Relaxed structures from a DFT study of a free-standing (101) film of 5 cation layers cut from tetragonal (P42/nmc) HfO2; indexed on a 3.6 × 3.6 × 5.2 Å cell, with 4 × (O added as a peroxide) on each face per 45 Å² cell

They can include metastable forms, forms that only their symmetry keeps from distorting, and reference structures, such as a clean host or a free molecule. Many lattices were held, and may come from another functional. Learned potentials proposed many of the starting structures, and made any amorphous part.

A film (20 Hf and 48 O atoms), relaxed in r2SCAN+rVV10:
68
Lattice="7.1306 0 0 3.5653 6.2695 0 0 0 29.1" pbc="T T F"
O 0.712 1.026 6.993
O 4.282 1.033 6.982
O 4.649 4.289 7.027
O 8.243 4.274 7.036
O 3.372 0.278 7.85
O 6.944 0.276 7.872
O 5.461 3.497 7.952
O 9.048 3.48 7.965
Hf 1.718 1.432 8.696
Hf 5.29 1.43 8.679
Hf 3.555 4.586 8.684
Hf 7.126 4.579 8.68
O 3.508 2.371 9.336
O 7.054 2.408 9.299
O 5.374 5.704 9.452
O 8.92 5.709 9.46
O 3.596 4.422 10.776
O 7.153 4.395 10.78
O 1.699 1.622 10.954
O 5.355 1.593 10.985
Hf 3.528 2.467 11.56
Hf 7.092 2.521 11.596
Hf 5.359 5.589 11.567
Hf 8.903 5.654 11.603
O 3.543 0.27 11.985
O 7.174 0.208 12.245
O 5.326 3.7 12.48
O 8.872 3.77 12.482
O 3.367 2.204 13.602
O 7.083 2.337 13.738
O 8.873 6.084 13.845
O 5.489 5.843 13.904
Hf 7.22 0.359 14.433
Hf 8.984 3.468 14.495
Hf 5.458 3.679 14.548
Hf 3.609 0.499 14.666
O 3.576 4.48 14.763
O 7.281 4.493 15.196
O 1.733 1.614 15.475
O 5.03 1.936 15.542
O 6.75 0.129 16.461
O 3.539 0.319 16.8
O 9.133 3.83 16.849
O 5.335 4.305 16.755
Hf 7.277 4.582 17.395
Hf 5.423 1.453 17.471
Hf 1.938 1.707 17.53
O 7.132 2.475 17.513
Hf 3.627 4.82 17.629
O 3.791 2.554 18.2
O 1.417 0.007 18.581
O 8.887 5.905 18.555
O 6.678 4.282 19.396
O 1.734 2.521 19.497
O 3.52 4.645 19.796
O 5.629 1.92 19.858
Hf 3.604 2.628 20.341
O 3.511 0.439 20.413
Hf 5.38 5.383 20.425
Hf 9.2 6.22 20.575
Hf 7.355 2.825 20.786
O 0.536 0.706 21.044
O 8.555 4.444 21.52
O 3.981 0.963 21.723
O 4.737 3.933 21.772
O 2.108 3.198 21.902
O 6.177 4.171 22.011
O 6.724 1.079 22.118

A film (20 Hf and 48 O atoms), relaxed in r2SCAN+rVV10:
68
Lattice="7.1306 0 0 3.5653 6.2695 0 0 0 29.6" pbc="T T F"
O 5.198 3.047 7.005
O 6.542 0.321 7.423
O 0.856 0.218 7.566
O 8.785 4.326 7.582
O 3.489 0.371 7.908
O 2.585 3.301 8.092
O 5.248 3.82 8.273
Hf 5.127 1.55 8.37
O 7.471 2.656 8.724
Hf 3.458 5.02 8.783
Hf 7.154 4.8 8.906
Hf 1.993 1.438 9.043
O 6.785 1.782 9.697
O 8.835 5.876 9.717
O 3.801 2.029 9.801
O 5.38 5.768 9.767
O 3.487 4.448 10.848
O 7.127 4.273 10.865
O 1.751 1.729 11.142
O 5.361 1.54 11.733
Hf 3.579 2.562 11.832
Hf 5.34 5.594 11.841
Hf 7.112 2.487 11.928
Hf 8.932 5.691 11.856
O 3.487 0.148 12.418
O 7.218 0.19 12.506
O 5.313 3.794 12.714
O 8.919 3.774 12.732
O 3.553 2.328 13.915
O 7.136 2.356 13.953
O 8.899 5.907 14.158
O 5.368 5.847 14.273
Hf 7.138 0.446 14.79
Hf 3.564 0.479 14.803
Hf 5.339 3.62 14.809
Hf 8.913 3.589 14.796
O 3.544 4.49 15.325
O 7.143 4.429 15.441
O 5.344 1.711 15.647
O 1.797 1.74 15.684
O 3.56 0.293 16.868
O 7.167 0.273 16.885
O 5.258 3.877 17.093
O 8.99 3.92 17.182
Hf 5.366 1.58 17.672
Hf 7.11 4.645 17.743
Hf 1.768 1.505 17.768
Hf 3.572 4.743 17.76
O 7.116 2.527 17.867
O 3.596 2.338 18.458
O 8.919 6.065 18.735
O 5.425 5.888 18.752
O 1.546 2.038 19.798
O 3.533 4.569 19.833
O 5.692 2.286 19.903
O 7.209 4.461 19.882
Hf 3.355 2.629 20.557
Hf 8.889 5.537 20.693
Hf 5.455 5.317 20.816
O 5.007 1.411 20.876
Hf 7.351 2.518 21.229
O 7.23 0.248 21.327
O 2.762 0.767 21.507
O 8.989 3.696 21.691
O 4.492 3.85 22.033
O 7.258 6.011 22.017
O 5.936 3.746 22.176
O 7.28 1.022 22.595

A film (20 Hf and 48 O atoms), relaxed in r2SCAN+rVV10:
68
Lattice="7.1306 0 0 3.5653 6.2695 0 0 0 29.5" pbc="T T F"
O 5.175 2.974 6.979
O 4.258 0.222 7.408
O 2.8 0.191 7.485
O 8.976 4.421 7.519
O 7.166 0.477 8.018
O 2.593 3.238 8
O 5.222 3.914 8.114
Hf 5.475 1.659 8.474
O 7.346 2.854 8.726
Hf 7.205 4.884 8.727
Hf 1.728 1.505 8.849
Hf 3.489 4.908 8.821
O 3.679 1.771 9.616
O 5.325 5.766 9.713
O 8.922 5.875 9.716
O 6.032 2.058 10.47
O 3.5 4.324 10.849
O 7.222 4.465 10.881
O 1.589 1.755 10.994
O 5.29 1.524 11.614
Hf 3.386 2.453 11.665
Hf 5.317 5.584 11.742
Hf 8.867 5.609 11.771
Hf 7.18 2.713 11.995
O 7.179 0.136 12.447
O 3.44 0.26 12.365
O 8.892 3.736 12.694
O 5.45 3.813 12.702
O 3.502 2.358 13.782
O 7.189 2.331 13.983
O 8.851 5.903 14.063
O 5.366 5.858 14.255
Hf 7.095 0.389 14.702
Hf 3.544 0.542 14.679
Hf 8.928 3.531 14.821
Hf 5.376 3.682 14.798
O 3.541 4.484 15.246
O 7.186 4.436 15.438
O 5.288 1.739 15.516
O 1.846 1.715 15.718
O 3.583 0.335 16.806
O 7.028 0.26 16.799
O 9.033 3.812 17.135
O 5.293 3.935 17.053
Hf 5.294 1.359 17.506
Hf 7.171 4.732 17.73
Hf 1.956 1.617 17.835
Hf 3.59 4.757 17.757
O 7.183 2.548 17.887
O 3.754 2.316 18.506
O 8.818 5.876 18.618
O 5.411 6.016 18.651
O 6.442 2.013 19.031
O 7.118 4.466 19.784
O 3.584 4.574 19.787
O 1.664 2.3 19.884
Hf 3.615 2.565 20.65
Hf 5.42 5.432 20.68
O 5.127 1.216 20.774
Hf 8.834 5.455 20.773
Hf 6.999 2.411 21.026
O 0.122 0.157 21.385
O 2.751 0.832 21.5
O 5.308 3.593 21.482
O 2.544 3.879 22.015
O 7.063 5.919 21.982
O 8.217 3.848 22.093
O 7.299 1.095 22.521

A film (20 Hf and 48 O atoms), relaxed in r2SCAN+rVV10:
68
Lattice="7.1306 0 0 3.5653 6.2695 0 0 0 29" pbc="T T F"
O 0.725 1.09 7
O 4.29 1.088 7
O 4.681 4.333 7.038
O 8.248 4.333 7.038
O 3.388 0.333 7.872
O 6.955 0.334 7.873
O 5.486 3.535 7.964
O 9.051 3.535 7.966
Hf 1.734 1.476 8.701
Hf 5.299 1.477 8.701
Hf 3.572 4.635 8.687
Hf 7.138 4.634 8.687
O 3.508 2.448 9.333
O 7.071 2.448 9.333
O 5.383 5.749 9.46
O 8.948 5.751 9.459
O 3.62 4.478 10.785
O 7.19 4.478 10.784
O 1.745 1.619 10.972
O 5.311 1.616 10.974
Hf 3.528 2.553 11.569
Hf 7.093 2.553 11.569
Hf 5.333 5.661 11.606
Hf 8.898 5.661 11.607
O 3.552 0.281 12.203
O 7.121 0.281 12.203
O 8.943 3.749 12.439
O 5.378 3.751 12.435
O 3.578 2.377 13.65
O 7.137 2.377 13.651
O 5.344 5.865 13.892
O 8.909 5.868 13.887
Hf 3.562 0.487 14.484
Hf 7.127 0.487 14.483
Hf 5.356 3.591 14.516
Hf 8.922 3.591 14.517
O 3.573 4.48 15.111
O 7.142 4.48 15.11
O 1.779 1.701 15.348
O 5.344 1.7 15.351
O 3.538 0.327 16.563
O 7.109 0.327 16.563
O 5.364 3.798 16.794
O 8.929 3.794 16.8
Hf 1.824 1.523 17.43
Hf 5.39 1.524 17.431
Hf 3.585 4.686 17.393
Hf 7.15 4.686 17.393
O 3.609 2.459 18.027
O 7.17 2.46 18.027
O 5.295 5.868 18.218
O 8.861 5.87 18.214
O 3.533 4.596 19.541
O 7.101 4.596 19.541
O 1.845 1.631 19.666
O 5.411 1.628 19.669
Hf 3.618 2.6 20.299
Hf 7.183 2.6 20.299
Hf 5.346 5.712 20.314
Hf 8.911 5.712 20.312
O 3.431 0.543 21.035
O 6.999 0.541 21.034
O 5.528 3.744 21.127
O 9.094 3.744 21.129
O 4.627 2.988 22
O 8.191 2.988 22
O 4.237 6.013 21.963
O 7.802 6.016 21.962

A film (20 Hf and 48 O atoms), relaxed in r2SCAN+rVV10:
68
Lattice="7.1306 0 0 3.5653 6.2695 0 0 0 29.2" pbc="T T F"
O 10.145 5.926 7
O 6.076 3.039 7.054
O 3.291 0.94 7.288
O 5.303 4.279 7.316
O 7.441 0.793 7.379
O 7.562 5.98 7.675
Hf 5.463 1.15 8.11
O 8.956 3.528 8.294
Hf 6.94 4.216 8.61
Hf 3.53 4.663 8.686
Hf 1.743 1.495 8.833
O 4.41 2.791 8.838
O 6.97 2.211 9.403
O 5.344 5.72 9.412
O 3.765 1.754 9.622
O 9.405 6.039 9.576
O 3.561 4.267 10.731
O 7.239 4.428 10.655
O 1.809 1.642 10.946
O 5.429 1.555 11.526
Hf 5.421 5.597 11.552
Hf 9.024 5.698 11.633
Hf 7.167 2.546 11.662
Hf 3.64 2.47 11.762
O 0.168 0.125 12.269
O 3.537 0.181 12.27
O 8.953 3.746 12.518
O 5.428 3.824 12.518
O 7.181 2.322 13.712
O 3.644 2.339 13.776
O 8.994 5.912 13.934
O 5.397 5.841 14.154
Hf 3.635 0.416 14.613
Hf 7.184 0.474 14.622
Hf 5.419 3.636 14.642
Hf 8.976 3.606 14.562
O 7.243 4.482 15.098
O 3.582 4.436 15.262
O 1.825 1.74 15.447
O 5.434 1.741 15.509
O 3.658 0.24 16.701
O 7.155 0.311 16.7
O 5.5 4.001 16.885
O 8.883 3.864 17.024
Hf 1.85 1.62 17.459
Hf 5.388 1.487 17.56
Hf 3.656 4.642 17.577
O 3.665 2.506 17.673
Hf 7.191 4.732 17.677
O 7.125 2.441 18.268
O 5.354 6.085 18.488
O 9.005 5.905 18.578
O 1.969 2.336 19.586
O 4.062 4.302 19.633
O 5.179 1.856 19.82
O 7.11 4.617 19.824
O 2.614 1.302 20.377
Hf 7.08 2.577 20.392
Hf 5.298 5.7 20.523
Hf 8.703 6.126 20.621
O 7.16 0.544 20.933
Hf 3.683 2.93 21.111
O 9.352 4.376 21.557
O 8.649 3.139 21.929
O 5.658 3.235 21.871
O 7.06 6.072 21.903
O 4.273 1.038 22.17
O 4.831 4.409 22.2

A film (20 Hf and 48 O atoms), relaxed in r2SCAN+rVV10:
68
Lattice="7.1306 0 0 3.5653 6.2695 0 0 0 29.2" pbc="T T F"
O 5.837 3.002 7.018
O 9.976 6.158 7.128
O 3.332 0.851 7.225
O 0.724 0.109 7.358
O 8.594 3.09 7.394
O 7.582 5.877 7.619
O 4.907 3.355 8.11
Hf 5.212 1.234 8.341
Hf 6.946 4.091 8.562
O 9.066 3.617 8.702
Hf 3.627 4.949 8.715
Hf 1.843 1.432 8.786
O 6.956 2.108 9.243
O 5.488 5.686 9.359
O 3.707 1.562 9.63
O 9.427 6.038 9.727
O 3.974 4.084 10.58
O 7.25 4.364 10.587
O 1.658 1.527 10.943
Hf 5.373 5.526 11.51
O 5.449 1.588 11.601
Hf 3.517 2.346 11.616
Hf 7.165 2.58 11.705
Hf 8.868 5.724 11.718
O 3.465 0.204 12.206
O 9.037 3.744 12.399
O 3.664 6.112 12.37
O 5.771 3.92 12.657
O 7.495 2.186 13.688
O 3.73 2.347 13.664
O 8.825 5.856 13.949
O 5.449 5.935 14.294
Hf 8.929 3.614 14.55
Hf 7.101 0.354 14.562
Hf 5.334 3.661 14.635
Hf 3.6 0.571 14.712
O 3.562 4.509 14.972
O 7.17 4.339 15.294
O 5.498 1.719 15.469
O 2.192 1.945 15.637
O 0.327 0.227 16.606
O 3.738 0.312 16.801
O 5.245 3.896 16.919
O 9.042 4.214 16.936
Hf 7.124 4.608 17.484
Hf 1.814 1.522 17.566
Hf 5.345 1.697 17.581
O 7.224 2.506 17.638
Hf 3.606 4.842 17.714
O 3.497 2.515 18.273
O 5.488 5.965 18.617
O 5.757 0.003 18.673
O 7.66 4.307 19.5
O 5.516 2.524 19.569
O 1.626 1.956 19.938
O 3.721 4.656 19.86
Hf 3.654 2.635 20.414
O 3.738 0.452 20.519
Hf 8.988 5.385 20.518
Hf 5.185 6.242 20.648
Hf 7.013 2.839 20.867
O 6.712 0.718 21.095
O 5.815 4.461 21.601
O 3.248 0.988 21.816
O 2.521 3.94 21.858
O 5.135 3.211 21.982
O 8.211 4.169 22.1
O 7.648 1.073 22.182
